formula & symmetry & case & theory & long-wavelength index of refraction from dynamical mean-field theory & lab value \\
\hline
WMo2O6 & P4_2/mnm, tetragonal & double counting: following, bands: r2scan, kelvin: 600, wavelength: 633 & r2SCAN+DMFT at 600 K with no U on the anions, paramagnetic, at long wavelengths & 3.87 & - \\
R-manganese(IV) oxide & - & double counting: following, bands: pbesol, kelvin: 600, wavelength: 633 & PBEsol+DMFT at 600 K with no U on the anions, paramagnetic, at long wavelengths & 2.87 & MnO2 (pyrolusite, P42/mnm): refractive index 2.4 (at 589 nm) \\
MgFe2PdO6 & R3, rhombohedral & double counting: following, bands: pbesol, kelvin: 600, wavelength: 633 & PBEsol+DMFT at 600 K with no U on the anions, paramagnetic, at long wavelengths & 3.21 & - \\
CrVO3 & R3c, rhombohedral & double counting: following, bands: r2scan, kelvin: 600, wavelength: 633 & r2SCAN+DMFT at 600 K with no U on the anions, paramagnetic, at long wavelengths & 3.33 & - \\
nickel(IV) oxide (NiO2) & Pnnm, orthorhombic & double counting: following, bands: r2scan, kelvin: 600, wavelength: 633 & r2SCAN+DMFT at 600 K with no U on the anions, paramagnetic, at long wavelengths & 1.99 & - \\
TiNbO4 & Pc & double counting: following, bands: r2scan, kelvin: 600, wavelength: 633 & r2SCAN+DMFT at 600 K with no U on the anions, paramagnetic, at long wavelengths & 2.70 & - \\
double perovskite bismuth nickel manganese oxide & P2_1/c, monoclinic & u: 7.0, double counting: following, bands: pbesol, kelvin: 600, wavelength: 633 & PBEsol+DMFT at 600 K with U = 7 eV and no U on the anions, paramagnetic, at long wavelengths & 2.92 & - \\
LiCa2NiN2 & P42/mnm & - & r2SCAN+DMFT at 600 K with no U on the anions, paramagnetic, at long wavelengths & 2.79 & - \\